First-principles data

Al3 Cu2 Hf2 Ni1 Sc1 (Amm2, orthorhombic) | r²SCAN (remark: metallic, and in good metals electrons carry most of the heat) | bulk over shear modulus: 1.88 | longitudinal sound speed: 5.43 km/s | transverse sound speed: 3.03 km/s | mean sound speed: 3.37 km/s | Debye temperature: 399 K | minimum lattice thermal conductivity: 1.0 W/(m K)
Al3 Mg2 Pt4 (Cmce, orthorhombic) | r²SCAN | mean Bader basin volume (Mg): 6.1 Å³ | mean Bader basin volume (Pt): 29.4 Å³ | mean Bader basin volume (Al): 5.8 Å³
Cu4 Zn1 Zr5 (P4/mmm, tetragonal) | r²SCAN | theoretical band gap: 0.00 eV
Fe1 O8 W2 Y1 (P-1, triclinic) | HSE06 | theoretical least direct gap: 0.87 eV